Task: estimate the hybrid DFT (HSE06) result for a slab model of the (112̄0) surface of intermetallic NiSnBi (approximately 8 Å thick, indexed in the ordered unit cell, with Pb on the outermost Sn sites).
Answer: calculated Eg 0.0 eV

Task: estimate the DFT-LDA result for the (010) surface of LaYNiCu (Amm2) (11.3 Å film).
Answer: calculated Eg 0.0 eV